Computed values

| formula | system | method | remark | Hf 4f7/2 core ionization energy (relative to the vacuum level of the surface with no adsorbate, calibrated using one experimental peak) [eV] |
|---|---|---|---|---|
| hydroxylated monoclinic HfO2(-111), with 2.3 terminal OH and 2.3 bridging OH per nm² | surface Hf atom (bonded to 6 O, and to O of the adsorbate; 1.8 Å below the adsorbate-free surface's top heavy atom; one of 2 alike) beside reacted 2,2,6,6-tetramethyl-3,5-heptanedione (enol) (split into C11H19O2 (on Hf) and H (on O)), coverage 0.57 per nm² | HSE06 ΔSCF on r2SCAN+rVV10 geometries | its lab check passed, but had no case like this; its calibration, in a metal, may not carry over; other products may be lower; less sure for a transition metal in a compound | 21.44 |